Computed values

DFT-PBEsol predicts that Al5N6Sc in P3m1 (remark: without LO-TO splitting) has a highest-frequency Γ mode without LO–TO splitting of 829 cm-1.

GAM gives HgNaSbSe4 in I-4 (remark: doubtful: it includes the strain energy of another functional's geometry) a ΔEf of -0.26 eV/atom.

PET-MAD-S 1.6 (machine-learned potential) predicts that Cd2PbSSeTe in I4mm has a C44 of 17.77 GPa, a ν (Hill average) of 0.297, a polycrystalline P-wave velocity of 3.297 km/s, a speed of sound (shear waves, polycrystal) of 1.770 km/s and a θD^el of 198.2 K.

mBEEF gives Ni2Si2Ta in I4/mmm a DOS near EF (about ±0.2 eV) of 0.439 states/eV per atom.

DFT-PBEsol gives CGaW2 in P63/mmc a C33 of 340.8 GPa, a C44 of 145.2 GPa, a ν (Hill average) of 0.305, a polycrystalline P-wave velocity of 5.027 km/s, a speed of sound (shear waves, polycrystal) of 2.663 km/s and a θD^el of 376.0 K.

DFT-r2SCAN gives NV3 in P6322 a DOS near EF (about ±0.2 eV) of 1.105 states/eV per atom.

DFT-r2SCAN gives fcc iridium in Fm-3m a DOS near EF (about ±0.2 eV) of 0.884 states/eV per atom, an average Fermi velocity of 8.154 10⁵ m/s, a G_VRH of 237.2 GPa, a Young's modulus (Voigt–Reuss–Hill average) of 589.0 GPa, a C11 of 631.9 GPa and a C12 of 253.2 GPa. Measurements on Ir (Fm-3m) find a shear modulus of 220.6 GPa, a Young's modulus of 538 GPa (fcc), a C11 of 599.47 GPa (single crystal, 298 K) and a C12 of 249 GPa (fcc).

WC predicts that Bi2P2Sc3Ti in P3m1 has a DOS near EF (about ±0.2 eV) of 0.763 states/eV per atom.

SCAN gives AgTe2Ti6 in P-62m an average volume per atom of 18.2 Å^3/atom.

DFT-r2SCAN predicts that Sc2YGaN4 in R3m has an average volume per atom of 11.7 Å^3/atom.

r2SCAN-L gives Ga5AlAs6 in P31m (remark: doubtful: it includes the strain energy of another functional's geometry) a ΔEf of -0.44 eV/atom.

RS-DDH predicts that AlAsB2P2 in I-4m2 has a calculated band-gap energy of 1.22 eV.